Simulation summary

## alpha-Fe2O3 (R-3c)
r2SCAN+U results
E(lowest non-altermagnetic order) − E(lowest altermagnetic order): 69.9 meV per magnetic atom

## Cu2O3 (P2/c, No. 13)
r2SCAN+U results
E(lowest non-altermagnetic order) − E(lowest altermagnetic order): -5.9 meV per magnetic atom

## nickel pyrophosphate (Ni2P2O7) (Fdd2, No. 43)
r2SCAN+U results
E(lowest non-altermagnetic order) − E(lowest altermagnetic order): -1.0 meV per magnetic atom

## CuMoO3 (R-3c)
r2SCAN+U results
E(lowest non-altermagnetic order) − E(lowest altermagnetic order): -172.2 meV per magnetic atom

## InCrO3 (R3c)
r2SCAN meta-GGA results
E(lowest non-altermagnetic order) − E(lowest altermagnetic order): -5.6 meV per magnetic atom

## Ni2PtO4 (Imma)
r2SCAN+U results
E(lowest non-altermagnetic order) − E(lowest altermagnetic order): -12.6 meV per magnetic atom

## melanothallite (Cu2OCl2)
r2SCAN+U results
E(lowest non-altermagnetic order) − E(lowest altermagnetic order): 0.0 meV per magnetic atom

## V3BrF7 (P42/mmc, No. 131)
r2SCAN+U results
E(lowest non-altermagnetic order) − E(lowest altermagnetic order): -9.1 meV per magnetic atom

## VCrLi2O4 (P4122, No. 91)
r2SCAN+U results
E(lowest non-altermagnetic order) − E(lowest altermagnetic order): -11.8 meV per magnetic atom

## RuMnSrO5 (C2, No. 5)
r2SCAN meta-GGA results
E(lowest non-altermagnetic order) − E(lowest altermagnetic order): 0.0 meV per magnetic atom

## TmMn2Si2C (P4/mmm)
r2SCAN meta-GGA results
E(lowest non-altermagnetic order) − E(lowest altermagnetic order): -121.4 meV per magnetic atom

## NiMn2Ge2 (P-6m2, No. 187)
r2SCAN meta-GGA results
E(lowest non-altermagnetic order) − E(lowest altermagnetic order): -175.6 meV per magnetic atom

## IrScO4 (P21/c, No. 14)
r2SCAN meta-GGA results
E(lowest non-altermagnetic order) − E(lowest altermagnetic order): -79.1 meV per magnetic atom

## VTiSiO5 (C2/c, No. 15)
r2SCAN+U results
E(lowest non-altermagnetic order) − E(lowest altermagnetic order): -10.6 meV per magnetic atom

## TiFeSiO5 (Cc, No. 9)
r2SCAN+U results
E(lowest non-altermagnetic order) − E(lowest altermagnetic order): -2.5 meV per magnetic atom

## CoCaC (P42/mmc, No. 131)
r2SCAN meta-GGA results
E(lowest non-altermagnetic order) − E(lowest altermagnetic order): -143.4 meV per magnetic atom

## NaLi2Ni(CO3)(PO4) (P21)
r2SCAN+U results
E(lowest non-altermagnetic order) − E(lowest altermagnetic order): -3.7 meV per magnetic atom

## VMnO3 (Cc, No. 9)
r2SCAN+U results
E(lowest non-altermagnetic order) − E(lowest altermagnetic order): -11.6 meV per magnetic atom

## NiCo2 (Fd-3m, No. 227)
r2SCAN meta-GGA results
E(lowest non-altermagnetic order) − E(lowest altermagnetic order): -296.0 meV per magnetic atom

## FeMnN (Pmn21, No. 31)
r2SCAN meta-GGA results
E(lowest non-altermagnetic order) − E(lowest altermagnetic order): -15.7 meV per magnetic atom

## VAlFeO5 (C2/c, No. 15)
r2SCAN+U results
E(lowest non-altermagnetic order) − E(lowest altermagnetic order): -2.3 meV per magnetic atom

## Nb2MnCoSi2 (Pmc21)
r2SCAN meta-GGA results
E(lowest non-altermagnetic order) − E(lowest altermagnetic order): -15.0 meV per magnetic atom

## ZnCu2O3 (I-4m2, No. 119)
r2SCAN+U results
E(lowest non-altermagnetic order) − E(lowest altermagnetic order): -9.7 meV per magnetic atom

## perovskite gadolinium scandate
r2SCAN meta-GGA results
E(lowest non-altermagnetic order) − E(lowest altermagnetic order): -0.5 meV per magnetic atom